| Formula | Symmetry | Case | Functional | Remark | Result |
|---|---|---|---|---|---|
| rhombohedral In5N3As2 | R-3m, rhombohedral | - | PBEsol | without LO-TO splitting | highest zone-center phonon 410 cm-1 |
| Hg3ZnSe4 | I-42m | neutral Se vacancy, 32-atom cell, from the pure elements | rev-vdW-DF2 | doubtful: it includes the strain energy of another functional's geometry | formation energy 1.3 eV |
| tetragonal Ru2SrP2 | I4/mmm, tetragonal | iridium dopant on a ruthenium site, 1/10 substitution | PET-OMat-S (machine-learned potential) | - | substitution energy 0.0 eV |
| tetragonal U4Te3O4 | I4/mmm, tetragonal | nitrogen dopant on an oxygen site, doped with 25% nitrogen | PBEsol+U | - | density of states within about 0.4 eV of the Fermi level 0.231 states/eV per atom; spin polarisation near the Fermi level 66.98 %; net spin moment of the cell 9.076 μB; largest spin moment on one atom 2.127 μB |